Simulation summary

formula; symmetry; functional; remark; net magnetization [μB per atom]
orthorhombic UHf3C4; Pmmm; r²SCAN; -; 0.00
orthorhombic AgAlI3Br; Pnma; r²SCAN+rVV10; -; 0.00
orthorhombic antimony tribromide; Pnma; r²SCAN+rVV10; -; 0.00
Sr2NiO4; Cmce; r²SCAN; -; 0.00
tetragonal BaLaLuRuSiO3; P4/nmm; r²SCAN; -; 0.00
CsSc6Sb2Te7; P-31m; r²SCAN+rVV10; -; 0.00
ReIrSi2; P21; r²SCAN; -; 0.00
orthorhombic BaSc35As25S10; Pmmm; r²SCAN; -; 0.00
Mg7Th2O11; P4/nmm; r²SCAN+U; -; 0.00
orthorhombic ZnSnS2; Pnma; HSE06+D3; -; 0.00
hexagonal Sc3Ti2B4N3; P63mc; r²SCAN; -; 0.00
monoclinic Ru2PS3; P21; PBEsol; -; 0.00
β-Zr2N2S; -; HSE06; -; 0.00
orthorhombic Sn2TeI2; Pnma; r²SCAN+rVV10; -; 0.00
orthorhombic Sc3Ru2Si3; Cmcm; r²SCAN; -; 0.00
tetragonal HgZnTe2; I-42d; HSE06; -; 0.00
Ca4CdO5; I4/m; HSE06; -; 0.00
rhombohedral Pb21V7O27(PO4)7Te; R3; r²SCAN+rVV10; -; 0.00
Ba6SrCuSn8O24; Cm; r²SCANh; the magnetic order is undecided; 0.03
trigonal Ni3Pt13Cu2; P-31m; r²SCAN; -; 0.18
tetragonal Hf2O3Se; P4/nmm; r²SCAN+rVV10; -; 0.00
monoclinic Sr4AsI5; P2/m; vdW-DF-cx; -; 0.00
CaHf6C5Bi2; R-3m; r²SCAN; the magnetic order is undecided; 0.06
tetragonal SrLaCu2Ge2N2; P4mm; r²SCAN; -; 0.00
monoclinic calcium ferrate(IV); -; HSE06; -; 0.80
CdIn31P31Te; R3m; r²SCAN+rVV10; -; 0.00
orthorhombic CsIrPtSiAs; C2221; r²SCAN; -; 0.00
orthorhombic NaSn2I5; Pbam; HSE06+D3; -; 0.00
orthorhombic LiMg4CrF12; P21212; r²SCAN; the magnetic order is undecided; 0.17
tetragonal TaMoN; P4/nmm; revTPSS; -; 0.00
tetragonal La2AuSb4; P-4m2; r²SCAN; -; 0.00
monoclinic calcium pyroarsenate; P21/c; r²SCAN; -; 0.00